Compound  Symmetry  Case  Functional  Remark  Substitution energy [eV]
tetragonal Al3Zr12Mg  P4/mmm, No. 123  In dopant on an Al site (In_{Al}) (site 2 of 2), 1/6 substitution  r²SCAN  -  0.1
ramsdellite-type titanium(IV) oxide  -  Li dopant on a Ti site (Li_{Ti}), 1/8 substitution  HSE  -  10.3
monoclinic Ga2Ag2S3Te  C2, No. 5  Ge dopant on a Ga site (Ge_{Ga}), 1/8 substitution  r²SCAN-L  doubtful: it includes the strain energy of another functional's geometry  1.9
monoclinic Lu4B3C4  P2/m, No. 10  N dopant on a C site (N_{C}) (site 2 of 2), 1/16 substitution  r²SCAN  -  -2.4
orthorhombic Ni3NbCa2As4  C222, No. 21  Pb dopant on an As site (Pb_{As}) (site 3 of 3), 1/12 substitution  TM  doubtful: it includes the strain energy of another functional's geometry  2.2
monoclinic PbCO2Cl  C2/m, No. 12  Te dopant on a Cl site (Te_{Cl}), 1/8 substitution  MACE-MPA-0 (machine-learned potential)  -  2.2
orthorhombic Ni4IrCa2Sb3  C222, No. 21  Ag dopant on a Ni site (Ag_{Ni}) (site 3 of 3), 1/12 substitution  r²SCAN  -  0.8
monoclinic In2B5N7  Cm, No. 8  Al dopant on a B site (Al_{B}) (site 4 of 5), 1/15 substitution  HSE  doubtful: it includes the strain energy of another functional's geometry  -0.7